Calculated properties

trigonal Hf3 Se7 Te1 Ti1 (P3m1); HSE06; calculated bandgap energy 0.00 eV
trigonal S7 Te1 W4 (P3m1); rVV10; calculated smallest direct gap 0.785 eV
Mg4Pd3Cu (R-3m); HSE06 (remark: without LO-TO splitting); maximum zone-center phonon frequency (no LO-TO splitting) 283 cm^-1
monoclinic Nb3 Ta8 (C2/m); CHGNet 0.3.0 (machine-learned potential); volume 18.4 A^3/atom
VOF (P41212); HSE06; net magnetic moment μ 0.67 μ_B/atom
cubic NaTaO<sub>3</sub>; PBEsol; density 6.791 g/cm^3; nearest-neighbor distance averaged over all atoms 2.138 Å; unit cell dimension a 3.949 Å; Na-site bond length averaged over the 12 nearest neighbours 2.793 Å; vs observed: a = 3.88 Å (perovskite); NaTaO3 (perovskite type, Pnma): density 7.119 g/cm³ (X-ray cell volume)
tetragonal Al4 Cu3 Ge1 La2 (P-4m2), at the lattice parameters of La<sub>2</sub>Au<sub>3</sub>Al<sub>4</sub>Ge; r2SCAN; average DOS within approximately ±0.2 eV of the Fermi level 0.399 states/eV per atom
NiAs-type PtSn (P63/mmc); LDA; bulk elastic modulus 161 GPa
orthorhombic Au3 Na1 Te4 Zr1 (Ima2); SevenNet-l3i5 (machine-learned potential); E<sub>f</sub> -0.46 eV atom⁻¹
tetragonal Al4 As4 B1 Sb1 (I-4m2); PBEsol (remark: doubtful: the gap is so narrow that the bands may be inverted); average electron effective mass 0.16 m₀
monoclinic Ca4 Mg1 Se6 Sr1 (C2/m); MS-PBEl (remark: doubtful: it includes the strain energy of another functional's geometry); E<sub>f</sub> -1.92 eV atom⁻¹
rhombohedral Se2 Y3 (R-3m); LAK (remark: doubtful: it includes the strain energy of another functional's geometry); E<sub>f</sub> -1.50 eV atom⁻¹
rock-salt GaTe (Fm-3m); MS-B86bl; average DOS within approximately ±0.2 eV of the Fermi level 0.379 states/eV per atom; average Fermi velocity 12.06 10⁵ m/s
trigonal C1 N1 Nb1 W1 (P3m1), pressurized to 12 GPa; WC; average DOS within approximately ±0.2 eV of the Fermi level 0.443 states/eV per atom
cubic Ge1 N8 Si5 (F-43m); SevenNet-0+D3(BJ) (machine-learned potential); E<sub>f</sub> -1.00 eV atom⁻¹
monoclinic Bi2 Cl1 S4 Y1 (C2/m); vdW-DF3-opt1; directionally averaged hole effective mass (harmonic mean) 0.724 m₀